## CFO on Rh(100)
rev-vdW-DF2 results
shortest bond from adsorbate O to surface Rh: 2.16 Å
shortest bond from adsorbate C to surface Rh: 2.06 Å
O-C bond length within the adsorbate: 1.33 Å
C-F bond length within the adsorbate: 1.36 Å